Calculated properties

r2SCAN gives a tin dopant on an aluminum site in ordered Ga₀.₅Al₀.₅ [R3̄m] (1 in 16) (remark: doubtful: it includes the strain energy of another functional's geometry) a substitution energy of 0.85 eV.